Calculated properties

Crystal, Symmetry, System, Method, Remark, Result
amorphous In-Ga oxide (In:Ga = 1:5), -, "O atom (bonded to 3 Ga; 3.70 Å from the defect) at interstitial H (charge +1; as a hydroxyl; nearest metals Ga at 2.3 Å, Ga at 2.5 Å, Ga at 2.6 Å, Ga at 3.0 Å and Ga at 3.2 Å)", r2SCAN, "not checked against measurements; a learned potential made the glass; without the cell's charged background, about 0.2 eV higher per unit of positive charge; with the core hole its sign may differ", "initial-state contribution to the O 1s binding energy shift from the average over O atoms in the defect-free film -0.69 eV; O 1s BE shift (initial state only, same atom, defective minus pristine) 0.05 eV"
the gas-phase ligand exchange Sc(MeCp)3 + AlCl3 → Sc(MeCp)2Cl + Al(MeCp)Cl2, -, -, transition-state theory with Eckart tunneling on PBE0-D3(BJ)//ωB97X-D3(BJ), "not checked against measurements; in ωB97M-V at 300 °C it's limited by collisions, so only an upper bound; overstated, as the saddle lies below the reactants", log10 of the bimolecular rate constant in cm³/(molecule·s) at 100 °C (high-pressure limit) -9.6; log10 of the bimolecular rate constant in cm³/(molecule·s) at 200 °C (high-pressure limit) -9.6; log10 of the bimolecular rate constant in cm³/(molecule·s) at 300 °C (high-pressure limit) -9.5; log10 of the bimolecular rate constant in cm³/(molecule·s) at 400 °C (high-pressure limit) -9.6
amorphous HfO2 with 6.7 F per nm², -, "ligand transfer F* + Ga(CH3)3 → CH3* + GaF(CH3)2, which hands CH3 to a top Hf atom (originally bonded to 5 F and 1 O), 1.19 nm² cell", ωB97M-V//r²SCAN+rVV10, "r2SCAN+rVV10 missed its lab check on barriers; a higher saddle may lie on the way; a lower path may exist; one patch of a glass that a learned potential made; the barrier may be largely the molecule's release from another site; the saddle may be that of another motion; the surface is metastable, as it has a lower form", activation energy from the adsorbed state 1.57 eV; TS energy relative to separated reactants 0.60 eV; transition-state energy relative to the adsorbed products 1.25 eV
"strontium-doped Hf0.25Zr0.75O2 in the polar Pca2_1 phase, Sr on 6.25% of cation sites with compensating V_O on 3.12% of O sites", -, "zero stress, single Zr23Hf7Sr2O62 SQS, homogeneous polarization switching via Pbcm, O ions crossing the cation planes", r²SCAN+rVV10, -, mean distance moved by the anions relative to the cations 0.682 Å; effective anion charge averaged over the switching path -2.01 e
reaction Ru(C2H5)Cp(CO)2* → Ru(CH3CH)Cp(CO)2* + H* on Ru(0001) precovered with 5.0 O per nm², -, in-plane cell area 1.59 nm², harmonic transition-state theory on r²SCAN+rVV10//rev-vdW-DF2, "the same calculation in rev-vdW-DF2 missed its lab check on clean surfaces' barriers; may be too fast, as any rise to the separated fragments isn't counted", log10 of the forward rate constant in s⁻¹ at 200 °C 8.7; log10 of the forward rate constant in s⁻¹ at 300 °C 9.4; log10 of the forward rate constant in s⁻¹ at 400 °C 9.8
α-cristobalite SiO2(101) slab with 4.9 single Si–OH groups per square nanometer of surface, -, "reaction O-Ta(NtBu)(NEtMe)2* + H2O → O-Ta(NtBu)(NEtMe)(OH)* + HNEtMe (co-reactant's ligand exchange; following O-H* + Ta(NtBu)(NEtMe)3 → O-Ta(NtBu)(NEtMe)2* + HNEtMe; the grafted Ta is bonded to one O of the surface), in-plane supercell area of 1.63 nm²", r²SCAN+rVV10, this method missed its lab check on barriers; a higher saddle may lie on the way; a lower path may exist; the reference surface relaxed to a lower form, activation energy from the adsorbed state 0.46 eV; ETS relative to the separated reactants -0.28 eV; reverse energy barrier from the product state before desorption 0.50 eV
hafnium diboride (HfB2), P6/mmm, "fluorine trapped by the hafnium vacancy, 6 B and 2 Hf around the fluorine atom", r²SCAN+rVV10 on rescaled r²SCAN geometries, not checked against measurements, "ZPE-uncorrected E_bind(F_i–vacancy) with attraction taken as positive 3.07 eV; F–vacancy binding energy (relative to interstitial F, positive for attraction, with r2SCAN ZPE correction) 3.11 eV"
amorphous La2Si2O7, -, "reaction La-O + H2S → La-SH + H-O of one molecule with one La-O bond, at one 2.43 Å bond picked as typical, with the attacked La bonded to 6 O, and the leaving O to 1 Si and 2 La at angles of 116° and 136° to the bond", PBE0-D3(BJ) on r²SCAN+rVV10 geometries, a learned potential made the glass; the attacked bond doesn't fully break; a higher saddle may lie on the way, computed zone-center band gap of the transition-state supercell 5.78 eV